Formula, Symmetry, Case, Theory, Result
Sn2GeSi, Cm, +1.6% uniaxial strain along [100], PET-OMat-S (machine-learned potential), ΔE vs. the undeformed cell 1.880 meV/atom; axial stress under uniaxial loading (tensile positive) 1.311 GPa
monoclinic AlBN2, "Cm, no. 8", (001) plane strained biaxially by +1%, PW91, ΔE vs. the undeformed cell 2.873 meV/atom; average in-plane stress (tensile positive) 5.037 GPa
monoclinic Ba3O8Ti3, "C2/m, no. 12", -2% uniaxial deformation along [100], PET-OMat-S (machine-learned potential), ΔE vs. the undeformed cell 3.380 meV/atom; axial stress under uniaxial loading (tensile positive) -3.829 GPa
trigonal GeSe3Sn2, "P-3m1, no. 164", (10-10) plane strained biaxially by -3%, GGA-PBEsol, ΔE vs. the undeformed cell 14.16 meV/atom; average in-plane stress (tensile positive) -2.656 GPa
orthorhombic BiO4Se2Y3, "Amm2, no. 38", "+1% (010) biaxial strain, out-of-plane dimension fixed", GGA-PBEsol, ΔE vs. the undeformed cell 1.929 meV/atom; average in-plane stress (tensile positive) 1.951 GPa
tetragonal Ba2Bi, "I4/mmm, no. 139", (001) plane strained biaxially by -1%, PET-OMAD-S (machine-learned potential), ΔE vs. the undeformed cell 1.078 meV/atom; average in-plane stress (tensile positive) -0.407 GPa
spinel Ga2MgO4, -, (001) plane strained biaxially by -1%, GGA-PBE, ΔE vs. the undeformed cell 1.286 meV/atom; average in-plane stress (tensile positive) -1.908 GPa
monoclinic As2Cl2Co2Ni, "Cm, no. 8", +1.5% shear deformation between [010] and [001], PET-OMat-S (machine-learned potential), ΔE vs. the undeformed cell 0.289 meV/atom; σ_shear 0.357 GPa
Pt2NiAg2Cu7, Pmmm, "-3.6% biaxial strain in the (001) plane, other dimensions held", EAM (force field), ΔE vs. the undeformed cell 28.90 meV/atom; average in-plane stress (tensile positive) -11.37 GPa
thiospinel CuTi2S4, Fd-3m, "+2% biaxial strain in the (001) plane, other dimensions held", r²SCAN, ΔE vs. the undeformed cell 9.177 meV/atom; average in-plane stress (tensile positive) 4.129 GPa
orthorhombic CoFe2MnNi8, "Pmm2, no. 25", +2.4% uniaxial deformation along [010], MEAM (force field), ΔE vs. the undeformed cell 3.412 meV/atom; axial stress under uniaxial loading (tensile positive) 4.073 GPa
monoclinic HfSe4Zr, "P2_1/m, no. 11", "[100] axis strained by -3%, remaining dimensions unchanged", SevenNet-l3i5 (machine-learned potential), ΔE vs. the undeformed cell 6.614 meV/atom; axial stress under uniaxial loading (tensile positive) -3.091 GPa